Crystal & Space group & Theory & Modulus of rigidity (Hill average) [GPa] & Hill Young's modulus E$_{H}$ [GPa] & ν (Hill average) \\
\hline
Ba₁₀InAl₁₀Bi & Pmm2 & MACE-MPA-0 (machine-learned potential) & 18.22 & 45.38 & 0.246 \\